{"compound": "zinc-blende GeSi", "space_group": "F-43m", "method": "r²SCAN", "ratio of bulk to shear moduli (K/G)": 1.32, "speed of sound (longitudinal) [km/s]": 6.57, "transverse sound velocity [km/s]": 4.03, "Debye velocity [km/s]": 4.45, "Debye temperature TD [K]": 478, "minimum lattice thermal conductivity κ_min [W/m·K]": 1.1}
{"compound": "Cu2CeK2Se4", "space_group": "#12", "method": "r2SCAN+rVV10", "principal EFG component Vzz at the K site [×10²¹ V/m²]": -0.76, "EFG asymmetry parameter η at the K site": 0.18, "K quadrupolar coupling constant CQ (absolute value) [MHz]": 1.11, "K NQR frequency ν_NQR (highest line) [MHz]": 0.559, "principal EFG component Vzz at the Cu site [×10²¹ V/m²]": 1.18, "EFG asymmetry parameter η at the Cu site": 0.87}